First-principles data

formula, symmetry, system, method, result
Zr2InN, R-3m, -, r2SCAN+rVV10, atomic volume 17.3 Å3/atom
MgZnCdSSe2, "Cc, monoclinic", -, PBEsol, atomic volume 24.2 Å3/atom
KTlCu2Cl4, I222, -, r2SCAN, lattice parameter a 7.461 Å; b 7.463 Å; c 7.665 Å; density ρ 3.987 g/cm^3; mean nearest-neighbour distance 2.385 Å; mean Cl NN distance 2.123 Å
LaAgAl6, "P4/mmm, tetragonal", constrained to the SrAgAl6 lattice, r2SCAN, phonon-induced electrical resistivity parallel to the basal plane at 300 K 28.37 μΩ cm; c-axis ρe-ph at 300 K 50.30 μΩ cm; electron-phonon mass enhancement parameter λ 0.420; mean free path of electrons at 300 K 8.096 nm
Rb2AgRhF6, "Fm-3m, cubic", -, OFR2, E_f -2.04 eV atom⁻¹
Co2ZrGe2, I4/mmm, +0.8% biaxial strain in the (110) plane, r2SCAN, min. optical phonon freq. at Γ (imag. as negative) 134.7 cm⁻¹
Ti4ZnC2Sb, "P-6m2, hexagonal", -, PBEsol, electronic density of states near the Fermi level (within about 0.2 eV) 0.523 states/eV per atom; VRH shear modulus G 80.17 GPa; E_Hill 201.5 GPa; C11 262.2 GPa; C12 100.5 GPa; C13 72.09 GPa
Ca4Sn2TeSe5, C2/m, -, r2SCAN, effective mass of electrons 0.27 m_0
Si4C3Ge, I-42m, -0.5% uniaxial strain along [110], vdW-DF3-opt2, atomic volume 12.6 Å3/atom
FeNi2Te4, "C2/m, monoclinic", pressurized to 5 GPa, r2SCAN, lattice parameter a 12.22 Å; b 3.847 Å; c 6.540 Å; density ρ 8.556 g/cm^3; mean nearest-neighbour distance 2.534 Å; shortest center-to-vertex distance in the Te coordination polyhedron 2.523 Å
Hf2InGa, P4/mmm, -, r2SCAN, min. optical phonon freq. at Γ (imag. as negative) 81.29 cm⁻¹
Sr2HfSe4, "Pbam, orthorhombic", -, r2SCAN, E_f -1.99 eV atom⁻¹
Ga5N3Sb2, "R3m, rhombohedral", -, r2SCAN, electronic density of states near the Fermi level (within about 0.2 eV) 0.213 states/eV per atom
Al2BP3, "P3m1, trigonal", uniaxially strained by +1% along [0001], r2SCAN, lattice parameter a 3.645 Å; c 9.214 Å; density ρ 2.470 g/cm^3; mean nearest-neighbour distance 2.177 Å; shortest center-to-vertex distance in the B coordination polyhedron 1.982 Å; maximum first-shell B–neighbour separation r_max 2.196 Å
CdZn3S2Se2, "Amm2, orthorhombic", -, r2SCAN+rVV10, effective mass of electrons 0.15 m_0
L12 Ag3Mg, Pm-3m, -, PBEsol, electronic density of states near the Fermi level (within about 0.2 eV) 0.285 states/eV per atom